According to r2SCAN+rVV10, the (100) surface of Hg2TeS (P-4m2) (ending in half a plane of HgTe over HgS) has a surface energy per unit area of 0.4 J/m².